* P21/c ZrO2 with 6.25% of the cations replaced by Al and 6.25% by Ta, coherent with the (001) plane of the polar phase at -2% biaxial strain, in its own most stable orientation, one SQS supercell (Zr28Al2Ta2O64): LDA (remark: not checked against measurements) shortest lattice parameter of the pseudocubic cell 4.877 Å, intermediate-length cell edge in the pseudocubic setting 5.103 Å, longest pseudocubic lattice constant 5.297 Å
* La-doped monoclinic HfO2 (P21/c) with La on 12.5% of cation sites and charge-compensating vacancies on 3.12% of O sites, coherent with the (001) plane of the polar phase at -2% biaxial strain, in its own most stable orientation, one SQS supercell (Hf28La4O62): PBEsol (remark: not checked against measurements) shortest lattice parameter of the pseudocubic cell 4.989 Å, intermediate-length cell edge in the pseudocubic setting 5.156 Å, longest pseudocubic lattice constant 5.429 Å
* antipolar Pbca phase of Hf0.5Zr0.5O2 with Lu and Ta substituted on 12.5% and 12.5% of the cation sites, respectively, cell and ions relaxed to zero stress, single Hf12Zr12Lu4Ta4O64 SQS cell: LDA (remark: not checked against measurements) shortest lattice parameter of the pseudocubic cell 4.968 Å, intermediate-length cell edge in the pseudocubic setting 5.022 Å, longest pseudocubic lattice constant 5.190 Å
* monoclinic (P21/c) HfO2 where Al and Ce occupy 12.5% and 6.25% of the cation sites and compensating vacancies occupy 3.12% of the O sites, cell and ions relaxed to zero stress, single Hf26Al4Ce2O62 SQS cell: r2SCAN (remark: not checked against measurements) shortest lattice parameter of the pseudocubic cell 5.100 Å, intermediate-length cell edge in the pseudocubic setting 5.130 Å, longest pseudocubic lattice constant 5.302 Å
* t-ZrO2:Sc (P42/nmc) with 6.25% Sc on the cation sublattice and 1.56% charge-compensating V_O on the O sublattice, coherent with the (001) plane of the polar phase at 0% biaxial strain, in its own most stable orientation, one SQS supercell (Zr30Sc2O63): PBEsol (remark: not checked against measurements) shortest lattice parameter of the pseudocubic cell 5.050 Å, intermediate-length cell edge in the pseudocubic setting 5.059 Å, longest pseudocubic lattice constant 5.246 Å
* tetragonal (P42/nmc) Hf0.5Zr0.5O2 with Ge on 3.12% of the cation sites and uncompensated vacancies on 1.56% of the O sites, stress-free, one quasi-random Zr16Hf15GeO63 cell: r2SCAN+rVV10 (remark: not checked against measurements; the tetragonal cell is distorted, and is tetragonal only on average; the atoms moved further after the cell was relaxed, which leaves some stress) shortest lattice parameter of the pseudocubic cell 5.063 Å, intermediate-length cell edge in the pseudocubic setting 5.064 Å, longest pseudocubic lattice constant 5.188 Å
* tetragonal ZrO2:Si (P42/nmc, Si at 6.25% of cations), coherent with the (111) plane of the polar phase at -2% biaxial strain, in its own most stable orientation, one SQS supercell (Zr30Si2O64): r2SCAN (remark: not checked against measurements) shortest lattice parameter of the pseudocubic cell 5.062 Å, intermediate-length cell edge in the pseudocubic setting 5.064 Å, longest pseudocubic lattice constant 5.266 Å
* Pbca-ZrO2 (antipolar orthorhombic polymorph), lattice-matched to the polar phase's (001) plane under 0% biaxial strain, in its own preferred orientation by energy: PBEsol (remark: not checked against measurements) shortest lattice parameter of the pseudocubic cell 5.025 Å, intermediate-length cell edge in the pseudocubic setting 5.051 Å, longest pseudocubic lattice constant 5.257 Å
* Mg-substituted Pbca Hf0.5Zr0.5O2 (antipolar orthorhombic), Mg/(all cations) = 3.12%, compensating O vacancy site fraction = 1.56%, cell and ions relaxed to zero stress, single Zr16Hf15MgO63 SQS cell: r2SCAN+rVV10 (remark: not checked against measurements) shortest lattice parameter of the pseudocubic cell 5.011 Å, intermediate-length cell edge in the pseudocubic setting 5.078 Å, longest pseudocubic lattice constant 5.232 Å
* monoclinic (P21/c) Hf0.5Zr0.5O2 with La on 6.25% of the cation sites and P on 6.25% of the cation sites, stress-free, one quasi-random Hf14Zr14La2P2O64 cell: r2SCAN (remark: not checked against measurements) shortest lattice parameter of the pseudocubic cell 5.192 Å, intermediate-length cell edge in the pseudocubic setting 5.214 Å, longest pseudocubic lattice constant 5.397 Å
* monoclinic (P21/c) Hf0.5Zr0.5O2 with Ba on 3.12% of the cation sites and compensating vacancies on 1.56% of the O sites, clamped to the polar phase's (001) plane at +1% biaxial strain, in its own lowest orientation, one quasi-random Zr16Hf15BaO63 cell: r2SCAN+rVV10 (remark: not checked against measurements) shortest lattice parameter of the pseudocubic cell 5.093 Å, intermediate-length cell edge in the pseudocubic setting 5.234 Å, longest pseudocubic lattice constant 5.325 Å
* antipolar orthorhombic ZrO2 (space group Pbca) with substitutional lanthanum at 6.25% of cation sites, charge-compensating vacancies at 1.56% of O sites and uncompensated vacancies at another 1.56% of O sites, cell and ions relaxed to zero stress, single Zr30La2O62 SQS cell: r2SCAN+rVV10 (remark: not checked against measurements) shortest lattice parameter of the pseudocubic cell 5.052 Å, intermediate-length cell edge in the pseudocubic setting 5.122 Å, longest pseudocubic lattice constant 5.285 Å
* t-ZrO2:Y (P42/nmc) with 6.25% Y on the cation sublattice and 1.56% charge-compensating V_O on the O sublattice, coherent with the (111) plane of the polar phase at +3% biaxial strain, in its own most stable orientation, one SQS supercell (Zr30Y2O63): PBEsol (remark: not checked against measurements; the tetragonal cell is distorted, and is tetragonal only on average) shortest lattice parameter of the pseudocubic cell 5.138 Å, intermediate-length cell edge in the pseudocubic setting 5.144 Å, longest pseudocubic lattice constant 5.252 Å
* monoclinic (P21/c) Hf0.5Zr0.5O2 with Al on 12.5% of the cation sites and Nb on 12.5% of the cation sites, stress-free, one quasi-random Hf12Zr12Al4Nb4O64 cell: PBEsol (remark: not checked against measurements) shortest lattice parameter of the pseudocubic cell 5.048 Å, intermediate-length cell edge in the pseudocubic setting 5.087 Å, longest pseudocubic lattice constant 5.278 Å
* Mg/Mo co-doped tetragonal ZrO2 (P42/nmc) with 3.12% Mg and 3.12% Mo on the cation sites, cell and ions relaxed to zero stress, single Zr30MgMoO64 SQS cell: r2SCAN (remark: not checked against measurements) shortest lattice parameter of the pseudocubic cell 5.091 Å, intermediate-length cell edge in the pseudocubic setting 5.093 Å, longest pseudocubic lattice constant 5.224 Å
* Pbca-Hf0.5Zr0.5O2 (antipolar orthorhombic polymorph), coherent with the (001) plane of the polar phase at -1% biaxial strain, in its own most stable orientation, one SQS supercell (Hf16Zr16O64): PBEsol (remark: not checked against measurements) shortest lattice parameter of the pseudocubic cell 4.984 Å, intermediate-length cell edge in the pseudocubic setting 5.082 Å, longest pseudocubic lattice constant 5.190 Å
* monoclinic (P21/c) ZrO2 where Al and Sc occupy 6.25% and 6.25% of the cation sites and compensating vacancies occupy 3.12% of the O sites, cell and ions relaxed to zero stress, single Zr28Al2Sc2O62 SQS cell: LDA (remark: not checked against measurements) shortest lattice parameter of the pseudocubic cell 5.090 Å, intermediate-length cell edge in the pseudocubic setting 5.133 Å, longest pseudocubic lattice constant 5.217 Å
* Er-substituted Pbca Hf0.5Zr0.5O2 (antipolar orthorhombic), Er/(all cations) = 6.25%, compensating O vacancy site fraction = 1.56%, cell and ions relaxed to zero stress, single Hf15Zr15Er2O63 SQS cell: PBEsol (remark: not checked against measurements) shortest lattice parameter of the pseudocubic cell 5.022 Å, intermediate-length cell edge in the pseudocubic setting 5.085 Å, longest pseudocubic lattice constant 5.244 Å
* t-ZrO2:Er (P42/nmc) with 6.25% Er on the cation sublattice and 1.56% charge-compensating V_O on the O sublattice, coherent with the (001) plane of the polar phase at 0% biaxial strain, in its own most stable orientation, one SQS supercell (Zr30Er2O63): PBEsol (remark: not checked against measurements) shortest lattice parameter of the pseudocubic cell 5.064 Å, intermediate-length cell edge in the pseudocubic setting 5.078 Å, longest pseudocubic lattice constant 5.265 Å
* t-Hf0.5Zr0.5O2:La (P42/nmc) with 12.5% La on the cation sublattice and 3.12% charge-compensating V_O on the O sublattice, coherent with the (001) plane of the polar phase at -2% biaxial strain, in its own most stable orientation, one SQS supercell (Hf14Zr14La4O62): LDA (remark: not checked against measurements; the tetragonal cell is distorted, and is tetragonal only on average) shortest lattice parameter of the pseudocubic cell 4.966 Å, intermediate-length cell edge in the pseudocubic setting 5.123 Å, longest pseudocubic lattice constant 5.164 Å
* Er-substituted Pbca ZrO2 (antipolar orthorhombic), Er/(all cations) = 18.8%, compensating O vacancy site fraction = 4.69%, cell and ions relaxed to zero stress, single Zr26Er6O61 SQS cell: r2SCAN+rVV10 (remark: not checked against measurements; the antipolar phase is strongly distorted; a more distorted form of the stress-free antipolar phase is lower) shortest lattice parameter of the pseudocubic cell 5.097 Å, intermediate-length cell edge in the pseudocubic setting 5.155 Å, longest pseudocubic lattice constant 5.251 Å
* Al-substituted Pbca HfO2 (antipolar orthorhombic), Al/(all cations) = 6.25%, compensating O vacancy site fraction = 1.56%, coherent with the (111) plane of the polar phase at +3% biaxial strain, in its own most stable orientation, one SQS supercell (Hf30Al2O63): r2SCAN+rVV10 (remark: not checked against measurements) shortest lattice parameter of the pseudocubic cell 5.055 Å, intermediate-length cell edge in the pseudocubic setting 5.073 Å, longest pseudocubic lattice constant 5.267 Å
* Yb-doped monoclinic ZrO2 (P21/c) with Yb on 18.8% of cation sites and charge-compensating vacancies on 4.69% of O sites, cell and ions relaxed to zero stress, single Zr26Yb6O61 SQS cell: PBEsol (remark: not checked against measurements; the monoclinic phase is strongly distorted) shortest lattice parameter of the pseudocubic cell 5.186 Å, intermediate-length cell edge in the pseudocubic setting 5.193 Å, longest pseudocubic lattice constant 5.319 Å
* Ti-alloyed polar Pca2₁ Hf0.5Zr0.5O2 with Ti on 6.25% of cation sites, coherent with the (001) plane of the polar phase at +2% biaxial strain, in its own most stable orientation, one SQS supercell (Hf15Zr15Ti2O64): LDA (remark: not checked against measurements) shortest lattice parameter of the pseudocubic cell 4.916 Å, intermediate-length cell edge in the pseudocubic setting 5.076 Å, longest pseudocubic lattice constant 5.289 Å
* tetragonal (P42/nmc) phase of HfO2 with cation-site Y on 6.25% of cation sites and anion-site F on 3.12% of anion sites, cell and ions relaxed to zero stress, single Hf30Y2O62F2 SQS cell: r2SCAN+rVV10 (remark: not checked against measurements; the tetragonal cell is distorted, and is tetragonal only on average; the atoms moved further after the cell was relaxed, which leaves some stress) shortest lattice parameter of the pseudocubic cell 5.075 Å, intermediate-length cell edge in the pseudocubic setting 5.081 Å, longest pseudocubic lattice constant 5.183 Å
* Gd-doped monoclinic HfO2 (P21/c) with Gd on 6.25% of cation sites and charge-compensating vacancies on 1.56% of O sites, coherent with the (111) plane of the polar phase at +2% biaxial strain, in its own most stable orientation, one SQS supercell (Hf30Gd2O63): PBEsol (remark: not checked against measurements) shortest lattice parameter of the pseudocubic cell 4.965 Å, intermediate-length cell edge in the pseudocubic setting 5.123 Å, longest pseudocubic lattice constant 5.311 Å
* antipolar ZrO2 (orthorhombic, Pbca, No. 61) with cation-site occupancies of 12.5% La and 6.25% Si and a compensating O-site vacancy fraction of 3.12%, cell and ions relaxed to zero stress, single Zr26La4Si2O62 SQS cell: PBEsol (remark: not checked against measurements) shortest lattice parameter of the pseudocubic cell 5.087 Å, intermediate-length cell edge in the pseudocubic setting 5.149 Å, longest pseudocubic lattice constant 5.293 Å
* La/Nb co-doped tetragonal HfO2 (P42/nmc) with 12.5% La and 12.5% Nb on the cation sites, cell and ions relaxed to zero stress, single Hf24La4Nb4O64 SQS cell: LDA (remark: not checked against measurements) shortest lattice parameter of the pseudocubic cell 5.087 Å, intermediate-length cell edge in the pseudocubic setting 5.097 Å, longest pseudocubic lattice constant 5.140 Å
* P21/c HfO2 with 3.12% of the cations replaced by Si and 3.12% by Ti, cell and ions relaxed to zero stress, single Hf30SiTiO64 SQS cell: r2SCAN (remark: not checked against measurements) shortest lattice parameter of the pseudocubic cell 5.097 Å, intermediate-length cell edge in the pseudocubic setting 5.138 Å, longest pseudocubic lattice constant 5.315 Å
* monoclinic (P21/c) HfO2 with La on 3.12% of the cation sites, Al on 3.12% of the cation sites and compensating vacancies on 1.56% of the O sites, stress-free, one quasi-random Hf30LaAlO63 cell: r2SCAN+rVV10 (remark: not checked against measurements) shortest lattice parameter of the pseudocubic cell 5.096 Å, intermediate-length cell edge in the pseudocubic setting 5.171 Å, longest pseudocubic lattice constant 5.278 Å
* Mg-substituted Pbca HfO2 (antipolar orthorhombic), Mg/(all cations) = 3.12%, compensating O vacancy site fraction = 1.56%, coherent with the (111) plane of the polar phase at +3% biaxial strain, in its own most stable orientation, one SQS supercell (Hf31MgO63): LDA (remark: not checked against measurements) shortest lattice parameter of the pseudocubic cell 5.028 Å, intermediate-length cell edge in the pseudocubic setting 5.061 Å, longest pseudocubic lattice constant 5.243 Å
* monoclinic P21/c polymorph of ZrO2 doped with lanthanum (6.25% of metal sites, each cation plane normal to the polar phase's b axis filled before the adjacent one is started) and compensated by oxygen vacancies (1.56% of oxygen sites), σ = 0, Zr30La2O63 supercell: PBEsol (remark: not checked against measurements) shortest lattice parameter of the pseudocubic cell 5.153 Å, intermediate-length cell edge in the pseudocubic setting 5.243 Å, longest pseudocubic lattice constant 5.306 Å